DFT results

clean Ru(0001) surface, surface Ru atom (bonded to 9 Ru, and to O and C of the adsorbate; level with the adsorbate-free surface's top heavy atom; one of 2 alike) beside the adsorbed product of the step W(CO)6 → W(CO)5* + CO*, adsorption density 0.99 nm⁻² by r2SCAN on r2SCAN+rVV10 geometries (remark: the product may have lower forms) -> Bader charge of Ru (ground state) 0.16 e, Bader charge of Ru (with the core hole, counting its charge) -0.13 e
RuO2 (ruthenium dioxide) [P42/mnm], rutile structure by r2SCAN -> Bader charge of Ru (on the site beside 6 O) 1.84 e, Bader charge of O (on the site beside 3 Ru) -0.92 e